Crystal & System & Method & Remark & Cl binding energy E$_b$ (free-atom reference, positive if bound, E$_F$ at the In$_{0.5}$Ga$_{0.5}$As CBM) [eV] \\
\hline
V_O–Cl complex near the interface of Al$_2$O$_3$ with As-terminated In$_{0.5}$Ga$_{0.5}$As(001) & 1.0 Å into amorphous Al$_2$O$_3$ from interface 1, the upper As-terminated In$_{0.5}$Ga$_{0.5}$As(001) face against Al$_2$O$_3$ & HISS & one site in one model; includes a wider rearrangement of the stack; the defect moves or rebonds away from this site; not checked against measurements & 2.00 \\